Computed values

GeS4Se4V4 in F-43m, #216 / r²SCAN (remark: may be too low, without LO-TO splitting) / highest phonon frequency 425 cm-1
AlF6H6KO2 in Pa-3, #205 / r²SCAN / highest phonon frequency 2863 cm-1 / mean phonon frequency 814 cm-1 / Debye temperature of the mean phonon frequency 1561 K / widest phonon gap 898 cm-1 / zero point energy 151.4 meV/atom / isochoric specific heat at 298 K 1.03 J/(g K)